DFT-PBE run on Al2GaAs3 in P3m1, in the unit cell of GaAl2P3 (remark: without LO-TO splitting) finished: highest phonon wavenumber at q = 0 (without LO–TO splitting) = 413 1/cm
MACE-MPA-0+D3(BJ) (machine-learned potential) run on MoWSSe3 in P3m1 finished: volume per atom = 19.7 Å³/atom
PET-OMat-S (machine-learned potential) run on NiAs-type ScTe in P63/mmc, +2% biaxial strain in the (0001) plane finished: wavenumber of the lowest-lying optical phonon at the Brillouin zone centre (negative if imaginary) = 113.3 1/cm
DFT-PBEsol run on Ti2Ba3O7 in Fmm2, +1% isotropic strain within the (001) plane (remark: doubtful) finished: directional harmonic mean hole mass ⟨1/m_h*⟩⁻¹ = 1.423 m_e
DFT-PBEsol run on PbPd2ZrCa in Cmmm, at 3 GPa finished: calculated bandgap = 0.00 eV
DFT-PBE run on MgMnGe2N4 in Cm (remark: not the ground state) finished: density = 4.289 g cm⁻³, average nearest-neighbor distance ⟨d_NN⟩ = 1.896 Å, unit-cell edge length a = 9.114 Å, unit-cell parameter b = 5.502 Å, lattice constant c = 5.249 Å, β angle of the conventional unit cell = 124.4 °
r2SCAN+D4 run on BiSbTe3, two-dimensional crystal, biaxial in-plane strain ε = +1.5% finished: calculated lowest direct band-gap energy E_dir = 1.167 eV
DFT-r2SCAN run on ScBa2NbO6 in P4/mmm, -1.6% biaxial strain in the (001) plane finished: energy relative to the unstrained structure = 8.810 meV atom⁻¹, avg. in-plane stress (+ = tension) = -6.120 GPa